DFT results

1. cubic Li$_{7}$AsO$_{2}$ (space group Fd-3m): r2SCAN meta-GGA net magnetic moment μ 0.0 μ_B/atom
2. tetragonal NiCa$_{4}$O$_{5}$ (space group P4/nmm): r2SCAN+U net magnetic moment μ 0.0 μ_B/atom
3. monoclinic Sn$_{3}$InLiCs$_{4}$ (space group Cc): r2SCAN meta-GGA net magnetic moment μ 0.0 μ_B/atom
4. monoclinic RhAuGe$_{2}$S$_{6}$ (space group C2/c): r2SCAN+rVV10 net magnetic moment μ 0.0 μ_B/atom
5. monoclinic Ta$_{2}$Ti$_{3}$N$_{4}$ (space group C2): r2SCAN meta-GGA net magnetic moment μ 0.0 μ_B/atom
6. monoclinic Rh$_{7}$Y$_{4}$Ge$_{6}$ (space group C2/m): r2SCAN meta-GGA net magnetic moment μ 0.0 μ_B/atom
7. rhombohedral Sn$_{3}$Au$_{2}$Mn (space group R3m): r2SCAN meta-GGA net magnetic moment μ 0.7 μ_B/atom
8. hexagonal Pt$_{3}$TiSb$_{5}$ (space group P6$_{3}$/mmc): r2SCAN+rVV10 net magnetic moment μ 0.0 μ_B/atom
9. monoclinic HfCrO$_{5}$ (space group C2/m): r2SCAN+rVV10 net magnetic moment μ 0.0 μ_B/atom
10. monoclinic MoLa$_{3}$O$_{6}$ (space group P2$_{1}$/c): r2SCAN meta-GGA net magnetic moment μ 0.0 μ_B/atom
11. Cu2MnHfS4 (space group R-3m): r2SCAN+rVV10 (remark: the magnetic order is undecided) net magnetic moment μ 0.6 μ_B/atom
12. orthorhombic NiK$_{2}$As$_{2}$ (space group Cmcm): r2SCAN meta-GGA net magnetic moment μ 0.0 μ_B/atom
13. triclinic Cu$_{2}$Ge$_{2}$MoTe$_{5}$ (space group P1): r2SCAN+rVV10 net magnetic moment μ 0.0 μ_B/atom
14. hexagonal MnCoYF$_{7}$ (space group P6$_{3}$mc): r2SCAN+U net magnetic moment μ 0.2 μ_B/atom
15. trigonal SnNiSb$_{2}$S$_{6}$ (space group P-31m): r2SCAN+rVV10 net magnetic moment μ 0.0 μ_B/atom
16. orthorhombic SnGaAg$_{3}$O$_{5}$ (space group Cmc2$_{1}$): r2SCAN+rVV10 net magnetic moment μ 0.0 μ_B/atom
17. Ir3TaO8 (space group Immm): r2SCAN meta-GGA (remark: the magnetic order is undecided) net magnetic moment μ 0.0 μ_B/atom
18. tetragonal PdRhFe$_{2}$ (space group I4/mmm): r2SCAN meta-GGA net magnetic moment μ 0.0 μ_B/atom
19. HgTeS3 (space group R3c): r2SCAN meta-GGA net magnetic moment μ 0.0 μ_B/atom
20. tetragonal GaNb$_{6}$Ca (space group P4/nmm): r2SCAN meta-GGA net magnetic moment μ 0.0 μ_B/atom
21. rhombohedral MoZn$_{2}$YO$_{6}$ (space group R-3m): r2SCAN meta-GGA (remark: the magnetic order is undecided) net magnetic moment μ 0.1 μ_B/atom
22. Ge2TaO6 (space group R-3): r2SCAN meta-GGA net magnetic moment μ 0.0 μ_B/atom
23. tetragonal IrZrYO$_{6}$ (space group I4mm): r2SCAN meta-GGA net magnetic moment μ 0.0 μ_B/atom
24. monoclinic MnHf (space group C2/m): r2SCAN meta-GGA (remark: the magnetic order is undecided) net magnetic moment μ 0.2 μ_B/atom